Task: estimate the r²SCAN+rVV10 with HSE06 band edges result for Pbcn V2C(010) on P63mc AlN(10-10) (remark: this method failed a lab check: a barrier's change between two metals on one substrate).
Answer: electron barrier height 2.06 eV and hole barrier height 3.58 eV

Q: What does r²SCAN+rVV10 with HSE06 band edges give for a Ni(001) coating on rutile-type SnO2(100)?
A: The electron barrier height is -0.29 eV.

Q: What does r²SCAN with HSE06 band edges give for ZrOs2/GaN(000-1) (remark: this method failed its lab check)?
A: The electron barrier height is 1.22 eV and the hole barrier height is 1.93 eV.

Task: estimate the r²SCAN+rVV10 with HSE06 band edges result for body-centered cubic W(110) on SnSe(100) [Pnma] (remark: this method failed a lab check: a barrier's change between two metals on one substrate).
Answer: electron barrier height 0.62 eV and hole barrier height 0.37 eV

Task: estimate the r²SCAN+rVV10 with HSE06 band edges result for a Hf(0001) coating on lithium niobate-type LiNbO3(11−20) (remark: the interface didn't stay intact).
Answer: electron barrier height 0.78 eV

Q: What does r²SCAN with HSE06 band edges give for ScNi2/AlGaSb2(110) (remark: this method failed its lab check)?
A: The electron barrier height is 0.27 eV and the hole barrier height is 0.58 eV.

Task: estimate the r²SCAN+rVV10 with HSE06 band edges result for In(101) on ZrO2-ended BaZrO3(001) (cubic perovskite structure).
Answer: electron barrier height 1.31 eV

Q: What does r²SCAN with HSE06 band edges give for Er3Si5/Si(001), with segregated Ge (remark: this method failed its lab check; 4f levels left out)?
A: The electron barrier height is 0.18 eV and the hole barrier height is 0.93 eV.

Q: What does r²SCAN+rVV10 with HSE06 band edges give for TiSi2(010) [Fddd] on SiO2(101) [P4_12_12] (remark: this method failed a lab check: a barrier's change between two metals on one substrate)?
A: The electron barrier height is 2.38 eV and the hole barrier height is 5.18 eV.

Task: estimate the r²SCAN+rVV10 with HSE06 band edges result for cubic Pd3Sn(110) on monoclinic BaTi2O5(10-1) (remark: this method failed a lab check: a barrier's change between two metals on one substrate).
Answer: electron barrier height 1.37 eV and hole barrier height 2.20 eV

Task: estimate the r²SCAN with HSE06 band edges result for MoN/GaP(110) (remark: this method failed a lab check: a barrier's change between two contacts on one III–V crystal; this method failed a lab check: a barrier's change between two nitrides or other such compounds on Si or Ge).
Answer: electron barrier height 1.15 eV and hole barrier height 1.09 eV

Task: estimate the r²SCAN+rVV10 with HSE06 band edges result for D8m W5Si3(110) on cubic CsAu(110) (remark: this method failed a lab check: a barrier's change between two metals on one substrate).
Answer: electron barrier height -0.04 eV and hole barrier height 1.11 eV

Q: What does r²SCAN+rVV10 with HSE06 band edges give for the GeSe monolayer/Nb2CS2 interface (remark: this method failed a lab check: a barrier's change between two contacts, against spectra)?
A: The electron barrier height is 1.801 eV and the hole barrier height is 0.069 eV.

Q: What does r²SCAN+rVV10 with HSE06 band edges give for Sb(0001) on LiCl(001) (rock salt structure)?
A: The electron barrier height is 4.25 eV.

Q: What does r²SCAN+rVV10 with HSE06 band edges give for tetragonal FePt(101) on orthorhombic Te2SO7(110) (remark: this method failed a lab check: a barrier's change between two metals on one substrate)?
A: The electron barrier height is 2.27 eV and the hole barrier height is 2.56 eV.

Q: What does r²SCAN with HSE06 band edges give for CoAl/Ge(111) (remark: this method failed its lab check)?
A: The electron barrier height is 0.30 eV and the hole barrier height is 0.35 eV.

Q: What does r²SCAN with hybrid band edges give for the amorphous Ba2La2O5/4H-SiC insulator-semiconductor interface (remark: a learned potential made the glass; this method failed a lab check: barrier for electrons)?
A: The ΔE_c (barrier for electrons) is -0.33 eV.

Task: estimate the r²SCAN+rVV10 with HSE06 band edges result for Rh(111) on YPO4(100) (zircon structure).
Answer: electron barrier height 4.03 eV

Task: estimate the r²SCAN with HSE06 band edges result for Re/AlGaSb2(001) (remark: this method failed a lab check: a barrier's change between two contacts on one III–V crystal; this method failed a lab check: a barrier's change between two nitrides or other such compounds on Si or Ge).
Answer: electron barrier height 0.50 eV and hole barrier height 0.35 eV

Q: What does r²SCAN+rVV10 with HSE06 band edges give for cubic RuAl(110) on cubic CdSe(110) (remark: this method failed a lab check: a barrier's change between two metals on one substrate)?
A: The electron barrier height is -0.34 eV and the hole barrier height is 1.73 eV.

Task: estimate the r²SCAN+rVV10 with HSE06 band edges result for trigonal IrGe4(0001) on rhombohedral CrCl3(0001) (remark: this method failed a lab check: a barrier's change between two metals on one substrate).
Answer: electron barrier height 0.65 eV and hole barrier height 3.26 eV

Task: estimate the r²SCAN with HSE06 band edges result for PtSi/Si(001), with segregated Zn (remark: this method failed its lab check).
Answer: electron barrier height 0.67 eV and hole barrier height 0.45 eV

Task: estimate the r²SCAN+rVV10 with HSE06 band edges result for fcc Cu(100) on cubic CaTe(100) (remark: this method failed a lab check: a barrier's change between two metals on one substrate).
Answer: electron barrier height 0.59 eV and hole barrier height 1.43 eV

Task: estimate the r²SCAN+rVV10 with HSE06 band edges result for P213 CoSi(110) on Cc Cu2SnS3(010) (remark: this method failed a lab check: a barrier's change between two metals on one substrate).
Answer: electron barrier height -0.03 eV and hole barrier height 0.64 eV

Task: estimate the r²SCAN+rVV10 with HSE06 band edges result for CrB-type TaB(010) on hexagonal InGaO3(10-10) (remark: this method failed a lab check: a barrier's change between two metals on one substrate).
Answer: electron barrier height 0.15 eV and hole barrier height 3.15 eV

Q: What does r²SCAN+rVV10 with HSE06 band edges give for Pmmn TaNi3(010) on F-43m Li2AgSb(110) (remark: this method failed a lab check: a barrier's change between two metals on one substrate)?
A: The electron barrier height is 0.86 eV and the hole barrier height is -0.20 eV.

Task: estimate the r²SCAN+rVV10 with HSE06 band edges result for hexagonal Ru7B3(0001) on trigonal Ge2Sb2Te5(0001) (remark: this method failed a lab check: a barrier's change between two metals on one substrate).
Answer: electron barrier height 0.15 eV and hole barrier height 0.19 eV

Q: What does r²SCAN with HSE06 band edges give for Sc3Si5 on BAs(110) (remark: this method failed a lab check: a barrier's change between two contacts on one III–V crystal; this method failed a lab check: a barrier's change between two nitrides or other such compounds on Si or Ge)?
A: The electron barrier height is 1.51 eV and the hole barrier height is 0.25 eV.

Task: estimate the r²SCAN with HSE06 band edges result for HfZn2 on diamond(111) (remark: this method failed its lab check).
Answer: electron barrier height 4.10 eV and hole barrier height 1.20 eV

Q: What does r²SCAN+rVV10 with HSE06 band edges give for Pnma NiSi(111) on Pnma SrZnO2(100) (remark: this method failed a lab check: a barrier's change between two metals on one substrate)?
A: The electron barrier height is 2.77 eV and the hole barrier height is 1.09 eV.

Task: estimate the r²SCAN with HSE06 band edges result for Re/N-terminated diamond(001) (remark: this method failed its lab check).
Answer: electron barrier height 3.21 eV and hole barrier height 2.09 eV

Task: estimate the r²SCAN+rVV10 with HSE06 band edges result for NiAs-type RhTe(10-10) on cubic BaSnO3(110) (remark: this method failed a lab check: a barrier's change between two metals on one substrate).
Answer: electron barrier height -0.28 eV and hole barrier height 2.86 eV